Computed values

| crystal | space group | theory | result |
|---|---|---|---|
| Ir2Pt6BeSi3(112) surface | #115 | DFT (r2SCAN) | surface energy per unit area 2.18 J/m² |
| Zr2TiO6 | Pbcn | DFT (r2SCAN) | volume per atom 10.9 Å^3/atom |